Computed values

KAgSiO3 (space group C2/c, No. 15) by SevenNet-l3i5 (machine-learned potential) (remark: doubtful: it relaxed to a cell whose proportions differ from the given one's by over 8%) => heat of formation -1.79 eV per atom
InGa2P3 (space group P3m1, No. 156) by GGA-PBEsol => calculated band gap 0.94 eV
ScAl2N3 (space group P-3m1), (10-10) surface, 9.1 Å film by HSE => ionization energy 4.78 eV
In2GaAlSb4(11-20) (space group R3m, No. 160), film thickness 9.1 Å by revPBE => electron affinity χ 3.54 eV
L12 Au3Ag (space group Pm-3m, No. 221) by AM05 (remark: doubtful: it includes the strain energy of another functional's geometry) => heat of formation -0.04 eV per atom
TiSnSSe3 (space group Pm, No. 6), 2D form, 2L by GGA-PBE => calculated band gap 0.00 eV
NiFe(11-20) (space group P-6m2, No. 187), film thickness 4.9 Å by RPBE (remark: doubtful: it includes the strain energy of another functional's geometry) => surface energy σ 2.18 J m⁻²
CsRbTiF6 (space group P3m1), (11-20) surface, 12.1 Å film by GGA-PBE (remark: doubtful: it includes the strain energy of another functional's geometry) => surface energy σ 0.25 J m⁻²
Mg2CdZnO4 (space group P4/mmm, No. 123) by r²SCAN (remark: doubtful: it includes the strain energy of another functional's geometry) => heat of formation -2.09 eV per atom
NbNO(110) (space group I4_1md, No. 109), film thickness 7.0 Å by GGA-PBEsol => ionization energy 6.36 eV
Al2Cu, (001) film, about 13 Å thick ({111} on the underlying cubic axes), with Rh for the outermost Cu by GGA-PBEsol => vacuum work function 4.47 eV
InGa3Al2N6 (space group P3m1, No. 156), Mn-on-Al substitution (site 2 of 2), 1 of 6 replaced by LDA => net spin magnetization integrated over the cell 4 μ_B, largest atomic spin magnetic moment 3.345 μ_B
Sc2Ge2S5, 2D form by HSE => electron affinity χ 4.83 eV
wurtzite gallium antimonide(10-10), film thickness 3.7 Å by LAK => ionization energy 5.06 eV [experimental value: GaSb (F-43m): ionisation energy = 4.8 eV (photoemission threshold)]
SnSiO4 (space group Cmmm), (010) surface, 9.7 Å film by HSE06@PBE => calculated direct band gap 3.131 eV
MoSSe (space group P-6m2, No. 187), As-on-Se substitution (site 2 of 2), 1 of 12 replaced by r2SCAN+D3(BJ) => substitution energy 1.65 eV
Sb2As2P3I3, 2D form by GGA-PBE (remark: doubtful) => electron affinity χ 5.16 eV
Ti3Cr3S (space group Cm), (010) surface, 3.8 Å film by LDA (remark: doubtful) => vacuum work function 3.77 eV
ZrTiPt2Si2(100) (space group Pmn2_1, No. 31), film thickness 5.8 Å by GGA-PBE => mean NN distance 2.506 Å, extent of the slab's atomic coordinates along the surface normal 4.178 Å, min. internuclear distance 2.342 Å
LaYGeI2 (space group R3m), sheet, 2 layers by revPBE (remark: doubtful) => ionization energy 4.69 eV
RuAg2(111) (space group Fm-3m, No. 225), film thickness 7.2 Å by GGA-PBE => vacuum work function 4.74 eV
L12 Ni3Fe(111), film thickness 8.1 Å by r²SCAN => density of states within about 0.2 eV of the Fermi energy 0.577 states/eV per atom, largest atomic spin magnetic moment 3.161 μ_B
Na2Sb2Te3Se (space group Pm, No. 6) by PBE0@PBE => calculated band gap 1.77 eV
W2AlN (space group P6_3/mmc, No. 194) by GGA-PBEsol => lattice parameter a 2.812 Å, unit-cell parameter c 14.77 Å